Calculated properties

zinc-blende GaP (space group F-43m), Si on Ga's site next to Te on P's site, charge +1, spin 1/2, about C3v symmetry, nucleus: P with 4 Ga at 2.36 Å, 5.52 Å from the atom with the most spin, mean of 3 alike by HSE06 (remark: this charge is never the stable one; the isotropic part lacks core polarization) -> A_iso(³¹P) 44.0 MHz, anisotropic part of the ³¹P hyperfine tensor, (A∥ − a_iso)/2 3.26 MHz
zinc-blende InP (space group F-43m), Pt on In's site, charge +1, spin 1, about Cs symmetry, nucleus: P with 1 Pt at 2.32 Å and 3 In at 2.61 to 2.64 Å, 2.32 Å from the atom with the most spin by HSE06 (remark: the ground state is unsure; rough, as it's sensitive to the k-mesh; the isotropic part lacks core polarization) -> A_iso(³¹P) 14.0 MHz, anisotropic part of the ³¹P hyperfine tensor, (A∥ − a_iso)/2 -9.99 MHz